Computed values

[r2SCAN+rVV10] C₁₄H₈CuN₈ (Cc): magnetization = 0.035 T